First-principles data

| Compound | Symmetry | Case | Functional | Remark | Result |
|---|---|---|---|---|---|
| oxygen vacancy in amorphous In–Ga–Zn–O (In:Ga:Zn = 5:1:6) | - | number of atoms: 162, sample index: 7 | HSE06 (relaxed in HSE06) | a learned potential made the glass; not checked against measurements; the RPA puts such levels lower in energy; corrected for the glass's own relaxation | energy separation EC − ET for the +2/0 transition between the lowest-energy sites of the two charge states -0.48 eV |
| monoclinic HfO2 | - | F_O-V_O associate, most stable geometry for each charge state | r2SCAN | the pair may not be bound; not checked against measurements | P_min (q = +3, EF at VBM), lowest principal value of the elastic dipole tensor Pij (P > 0 for expansion) -5.3 eV; middle principal elastic dipole moment at charge +3, Fermi level at VBM (sign convention: positive expands the crystal) 4.8 eV; maximum eigenvalue of the elastic dipole tensor Pij for q = +3 and EF = E_VBM (positive = expansive) 7.7 eV |
| amorphous TiO2 with 4.1×10¹⁴ OH/cm² | - | full inhibitor layer of ethanol (bound by EtOH + OH* → C2H5O* + H2O), supercell area 1.46 nm², surface density 4.1 molecules per nm² | r²SCAN+rVV10 | this method missed its lab check on layers' densities and losses; one patch of a glass that a learned potential made; sensitive to the site | mean ΔE_rxn per molecule -0.14 eV; reaction energy for reinstating the most weakly bound molecule in the layer 0.07 eV |
| monolayer In2S3 in the α-In2Se3 structure | - | uniform polarization reversal at fixed lattice | HSE06 on r²SCAN+rVV10 geometries | not checked against measurements; not at this method's own saddle | switching barrier 52.34 meV per 5-atom cell |
| diamond cubic Si | Fd-3m | Pt on Si's site next to interstitial F, charge 0, C1 but nearly Cs symmetry, local vibrational mode: the only one, mainly a stretch of Si-F | r2SCAN | - | harmonic frequency shift on substituting ³⁰Si for ²⁸Si at a neighboring site 1.72 Å from the defect F atom -5.9 1/cm |
| the gas-phase protolysis WF6 + H2O2 → W(OOH)F5 + HF | - | - | ωB97X-D3(BJ) | - | entropy of reaction at 298 K and 1 bar -11.0 J/(mol K); ΔZPE_rxn -2.4 kJ mol⁻¹ |
| amorphous multicomponent oxide with In, Ga and Zn cations in a mole ratio of 1:1:2 | - | Zn atom (bonded to 5 O and 1 H; to 5 O without the defect; 1.86 Å from the defect) at interstitial H (charge -1; as H on metal; nearest metals Zn at 1.7 Å, Zn at 1.9 Å, In at 2.2 Å, Zn at 2.7 Å and Ga at 3.5 Å) | r2SCAN | not checked against measurements; a learned potential made the glass; usually not the lowest form at this charge; without the cell's charged background, about 0.2 eV higher per unit of positive charge; with the core hole its sign may differ | initial-state Zn 1s binding energy relative to the average for zinc in the defect-free film -0.02 eV; initial-state ΔBE(Zn 1s) vs. the same atom without the defect -0.07 eV |
| mixed adlayer of H2S, SH and H on sphalerite-structure ZnS(110), formed by adsorbing one molecule per top-layer Zn and dissociating a third of the molecules | - | band of the S-H stretch of SH2 bonded to Zn (mixed with the S-H stretch of SH bonded to Zn; the highest in wavenumber of 6 such; one mode per cell), lateral cell size 1.2 nm² | PBEsol | not checked against measurements; rough, from few k-points | infrared intensity per cell, sum of the two in-plane polarizations 16 km/mol |
| AlEt3 adsorbed on Ru(0001), with a full layer of H in fcc hollows | - | adsorbed without dissociation, 0.99/nm² | r²SCAN+rVV10 | not checked against measurements; counts from the monomer, though the vapour can be largely dimers | electronic adsorption energy ΔE_ads, exothermic negative -0.87 eV |
| fluorinated β-Ga2O3(010), with 11.6 F per nm² | - | ligand transfer F* + Hacac → acac* + HF, which hands acac to a top Ga atom (originally bonded to 3 F and 2 O), 1.37 nm² cell | RPBE//r²SCAN+rVV10 | r2SCAN+rVV10 missed its lab check on barriers; a lower path may exist; the saddle may be that of another motion; the surface is metastable, as it has a lower form | ΔE‡ relative to the adsorbed state 0.94 eV; energy of the transition state relative to the isolated reactants 0.49 eV; reverse activation barrier relative to the adsorbed products 0.43 eV; maximum energy climb along the path through desorption, from any state to a later one 0.94 eV |
| Mg-doped wurtzite ZnO with Mg on 33.3% of cation sites | - | (0001)-oriented film at -1% biaxial strain, single Zn32Mg16O48 special quasirandom structure | HSE06 on r²SCAN+rVV10 geometries | this method missed its lab check | computed energy band gap (counting any defect levels) 3.33 eV |
| substrate-free Hf0.5Zr0.5O2 film 6 cation layers thick, cut parallel to the (001) plane of the tetragonal P42/nmc crystal | - | orientation referred to a 3.6 Å × 3.6 Å × 5.2 Å cell, cation planes alternately Hf and Zr, 2 surface O per 26 Å² on each face replaced with 2 F apiece | one-shot HSE06 on r²SCAN+rVV10 orbitals and geometries | not checked against measurements; the film left that phase as it relaxed, and what it became depends on the search; the k-mesh can miss a band edge | average ionization potential of the two surfaces 9.36 eV; χ (mean of both faces) 3.34 eV; computed energy band gap (counting any surface states) 6.01 eV |
| a-InGaO (In:Ga = 1:2) | - | O atom (bonded to 1 In and 2 Ga at 1.87 to 2.21 Å), quenched structure 2, no defects | HSE06 on r²SCAN geometries | such values missed their lab check; a learned potential made the glass | NQCC C_Q for ¹⁷O 4.40 MHz |
| 3C-SiC:Te (F-43m, [Te] = 1.5×10²¹ cm⁻³, 3.12% of C sites) | - | neutral dopants in a periodic supercell, undoped r2SCAN lattice parameters, without SOC | HSE06 on r²SCAN geometries | not checked against measurements | shift of the lowest VBM sublevel (doped − undoped) -0.788 eV; SW of the lowest VBM sublevel 11 %; doping shift ΔEv of the second-lowest-energy component of the split VB edge 0.064 eV; Bloch spectral weight of the second level of the split VBM in order of increasing energy 87 % |
| bixbyite In2O3 | Ia-3 | Au on In's site, S6-symmetric In site, charge +2, no free-carrier scattering | r²SCAN + T-matrix and Boltzmann transport | this method missed its lab check on dopants that give free carriers; the defect's scattering is probably a little low | lattice thermal conductivity at 300 K for a defect concentration of 1 × 10¹⁷ cm⁻³ 13.4 W/(m·K); phonon heat conductivity for 1 × 10¹⁸ defects per cubic centimetre at 300 K 13.4 W/(m·K); kL (300 K, defect conc. 1e19 cm⁻³) 13.3 W/(m·K); lattice thermal conductivity at 300 K for a defect concentration of 1 × 10²⁰ cm⁻³ 12.2 W/(m·K); kL (300 K, defect conc. 1e21 cm⁻³) 7.95 W/(m·K) |
| gas-phase reaction CH3N(CH3)CHCHN(CH3)CH3 → 2 CH3N(CH)CH3 | - | - | CCSD(T)//PBE0-D3(BJ) | not checked against measurements | ΔH_298K of reaction 351.1 kJ mol⁻¹ |